compound; case; method; remark; initial-state Ga 1s core-level shift (CLS) from the mean Ga binding energy in the defect-free film [eV]; initial-state Ga 1s core-level shift (CLS) from the same atom's binding energy in the pristine structure [eV]
a-InGaZnO (In:Ga:Zn = 1:4:1); "Ga atom (bonded to 4 O; 3.02 Å from the defect) at interstitial H (charge +1; as a hydroxyl; nearest metals Ga at 2.3 Å, Zn at 2.4 Å, Zn at 2.4 Å, Ga at 2.7 Å and Ga at 3.0 Å)"; DFT (r2SCAN); "not checked against measurements; a learned potential made the glass; without the cell's charged background, about 0.2 eV higher per unit of positive charge; with the core hole its sign may differ"; 0.12; -0.21
amorphous In-Ga oxide (In:Ga = 1:5); "Ga atom (bonded to 5 O; 2.48 Å from the defect) at interstitial H (charge -1; as a hydroxyl; nearest metals Ga at 2.5 Å, Ga at 2.5 Å, Ga at 2.6 Å, Ga at 2.6 Å and Ga at 2.9 Å)"; DFT (r2SCAN); "not checked against measurements; a learned potential made the glass; metals trap two of the electrons, and in HSE06 such forms are almost never as stable as charge +1; includes a lasting rearrangement of the glass; without the cell's charged background, about 0.2 eV higher per unit of positive charge; with the core hole its sign may differ"; 0.17; -0.04
amorphous oxide of Ga and Zn in the atomic ratio 5:1; "Ga atom (bonded to 4 O; 2.80 Å from the defect) at interstitial H (charge +1; as a hydroxyl; nearest metals Ga at 2.4 Å, Ga at 2.4 Å, Ga at 2.8 Å, Zn at 2.9 Å and Ga at 3.0 Å)"; DFT (r2SCAN); "not checked against measurements; a learned potential made the glass; without the cell's charged background, about 0.2 eV higher per unit of positive charge; with the core hole its sign may differ"; 0.23; 0.18